Simulation summary

Q: What does MACE-MPA-0 (machine-learned potential) give for Sc$_3$Zr [Pm$\bar{3}$m, no. 221]?
A: The ΔH$_f$ is 0.04 eV/atom.

Q: What does HSE06 give for V$_3$In [Pm$\bar{3}$n, no. 223] (pressure: 6 GPa)?
A: The D(E) averaged from about 0.2 eV below to about 0.2 eV above E$_F$ is 1.298 states/eV per atom.

Q: What does HISS+SOC give for Ba2SrCu6Al3 [C2/m] (remark: doubtful: the k-mesh, or the interpolation on it, may be too coarse)?
A: The D(E) averaged from about 0.4 eV below to about 0.4 eV above E$_F$ is 0.458 states/eV per atom.

Task: estimate the r2SCAN+rVV10 result for K$_3$MgCdBiO$_6$ [C2, no. 5] (remark: doubtful).
Answer: reciprocal of the direction-averaged inverse hole effective mass 2.089 m0

Q: What does LDA give for MgCd$_2$ZnO$_4$ [P3m1, no. 156]?
A: The average volume per atom is 13.6 Å³/atom.

Task: estimate the GGA-PBEsol result for CaMg$_3$Te$_4$ [P$\bar{4}$3m, no. 215].
Answer: low-frequency dielectric constant 7.7

Task: estimate the HSE06 result for Ti$_3$Al$_5$ [P4/mmm, no. 123].
Answer: D(E) averaged from about 0.2 eV below to about 0.2 eV above E$_F$ 0.422 states/eV per atom

Q: What does SevenNet-l3i5 (machine-learned potential) give for LaHfPt$_2$Ge$_2$ [P$\bar{3}$m1, no. 164]?
A: The average volume per atom is 20.3 Å³/atom.

Task: estimate the GGA-PBEsol result for Rb5AuO2Te [P4/mmm].
Answer: low-frequency dielectric constant 8.2

Q: What does rVV10 give for 2H-niobium(IV) selenide [P6$_3$/mmc, no. 194] (shear strain of +4.5% between the [1$\bar{1}$00] and [0001] directions)?
A: The lowest ω$_{opt}$(Γ) (< 0 if imaginary) is 12.39 cm-1.

Q: What does r²SCAN give for GaAl$_3$PAs$_3$ [Amm2, no. 38] (-1.5% isotropic strain within the (001) plane)?
A: The average volume per atom is 21.8 Å³/atom.

Q: What does GGA-PBEsol give for Y4HfZrP6 [Cmmm] (remark: doubtful: it relaxed to a cell whose proportions differ from the given one's by over 8%)?
A: The K$_0$ is 110 GPa.

Q: What does r2SCAN+rVV10 give for BeS (beryllium monosulfide) [P$\bar{3}$m1, no. 164]?
A: The calculated band-gap energy is 4.00 eV.
Experimentally, BeS (F-43m) has a band gap of 5.5 eV.

Q: What does SevenNet-l3i5 (machine-learned potential) give for TaNiCu4 [F-43m] (on the lattice of TaPtCu4) (remark: without LO-TO splitting)?
A: The highest Γ-point phonon frequency is 365 cm-1.

Task: estimate the LDA result for ScLiSSe [R3m, no. 160].
Answer: ΔH$_f$ -1.73 eV/atom

Q: What does r2SCAN-L give for BiSb (bismuth antimonide) [R3m, no. 160]?
A: The ΔH$_{mix}$ from the R$\bar{3}$m end members Bi and Sb is -18.44 meV/atom.